We ran r2SCAN+D3(BJ) on In substituting for Hf in 1T-HfSe2 [P-3m1] (11.1% In) and found that its lattice constant a is 3.766 Å, its lattice constant c is 6.146 Å, its mean distance from the doped site to its 6 nearest neighbours is 2.747 Å and its change in volume per atom is -0.207 %.

We ran optPBE-vdW on a (10-10) film of Zr3Ir2PdAl3 (about 12 Å thick (on the ordered crystal's own axes), with Hf for the outermost Zr) and found that its work function is 4.32 eV.

We ran DFT-PBEsol on P substituting for O in BaMoO4 [I41/amd] (1 in 32) and found that its net spin moment of the cell is 1 μB and its largest spin moment on one atom is 0.388 μB.

When Sr2Cu(010) surface [Pnma, orthorhombic] (8.6 Å film) is calculated with HISS, the density of states within about 0.2 eV of the Fermi level is 0.744 states/eV per atom.

When Ag substituting for Ni in ScNi2B [P3212] (1 in 18) is calculated with DFT (LDA) (remark: doubtful: it includes the strain energy of another functional's geometry), the substitution energy is 1.65 eV.

When Rh6Al6Si2Ge [R-3, rhombohedral] is calculated with HISS, the density of states within about 0.4 eV of the Fermi level is 0.298 states/eV per atom and the energy of mixing from Rh2Al2Si and Rh2Al2Ge in the P-3m1 structure is 1.146 meV/atom.

When BaMg2PtAu(100) surface [I4mm, tetragonal] (6.6 Å film) is calculated with HSEsol, the computed band gap is 0.00 eV.

We ran DFT-r2SCAN on Ba2ZrTaO6 [Fm-3m, cubic] and found that its density of states within about 0.4 eV of the Fermi level is 0.195 states/eV per atom, its shear modulus (Hill average) is 94.87 GPa, its Young's modulus (Hill average) is 241.5 GPa, its elastic constant C11 is 342.2 GPa, its elastic constant C12 is 94.39 GPa and its elastic constant C44 is 79.26 GPa.

When the (110) surface of Ti3CrRu4 [P4/mmm] (8.6 Å film) is calculated with DFT-PBEsol, the net magnetic moment is 0.19 μB per atom.

When ordered Mg2.5Zn0.5Ga2 [P4/mmm, tetragonal] is calculated with DFT-PBEsol, the bulk modulus is 51 GPa.

We ran MACE-MPA-0 (machine-learned potential) on a neutral missing platinum atom (site 3 of 3) in Fe6Pt5Ni [Immm, orthorhombic] (36-atom cell, from the pure elements) and found that its formation energy is 2.09 eV.

We ran DFT-r2SCAN on WMoCr [P3m1] and found that its formation energy is 0.14 eV per atom.